First-principles data

4H-tin(IV) sulfide, substitutional Cr impurity at the Sn site, 1 in 8 by PET-OMat-S (machine-learned potential) (remark: doubtful: it includes the strain energy of another functional's geometry) => substitution energy E_sub 0.0 eV
Pb2CdSeTe2 [P-3m1, trigonal], substitutional Bi impurity at the Te site, 1 in 8 by optB88-vdW (remark: doubtful: it includes the strain energy of another functional's geometry) => substitution energy E_sub 1.6 eV
SrMg2Sn4 [P-1, triclinic], substitutional Ge impurity at the Sn site (site 4 of 4), 1 in 16 by HSE06 => substitution energy E_sub 0.1 eV
FeSi2 [P4/mmm], Zr substituting for Fe, 1 in 8 by PBEsol => substitution energy E_sub 3.5 eV
Li2HgBr4 [P-42m, tetragonal], substitutional In impurity at the Hg site, 1 in 4 by PBEsol => substitution energy E_sub -0.2 eV
cadmium germanium phosphide chalcopyrite, substitutional Rh impurity at the Cd site, 1 in 8 by HSE06 (remark: doubtful: it includes the strain energy of another functional's geometry) => substitution energy E_sub 0.3 eV
A15 Mo3Pt [Pm-3n], Pd substituting for Pt, 1 in 8 by PBEsol => substitution energy E_sub 0.7 eV
CuHg2InS4 [Pmn21, orthorhombic], substitutional Ge impurity at the In site, 1 in 4 by r2SCAN+SOC => substitution energy E_sub 1.9 eV
Au3Ag12Cu [P4/mmm, tetragonal], substitutional Pd impurity at the Au site (site 1 of 2), 1 in 6 by PBEsol => substitution energy E_sub 0.0 eV
BaSrSnO4 [Cmcm], Na substituting for Sr, 1 in 6 by r2SCAN => substitution energy E_sub 4.7 eV
wolframite-type gallium tantalate [P2/c, monoclinic], substitutional Al impurity at the Ta site, 1 in 4 by PBEsol => substitution energy E_sub 5.0 eV
AgSbS [Pnma, orthorhombic], substitutional N impurity at the S site, 1 in 8 by r2SCAN+rVV10 => substitution energy E_sub 2.8 eV
NbCo3Ni3Al [Amm2], Ge substituting for Al, 1 in 4 by SevenNet-0 (machine-learned potential) => substitution energy E_sub 0.7 eV
β-bismuth niobate, substitutional Ta impurity at the Nb site (site 2 of 2), 1 in 4 by PBEsol => substitution energy E_sub -0.6 eV
Sn5Ge6Si5 [P1, triclinic], substitutional Al impurity at the Ge site (site 5 of 6), 1 in 12 by HSE06 => substitution energy E_sub 0.2 eV
Nb3V8Al [P3m1, trigonal], substitutional W impurity at the vanadium site (site 2 of 4), 1 in 24 by HSE06 => substitution energy E_sub 0.1 eV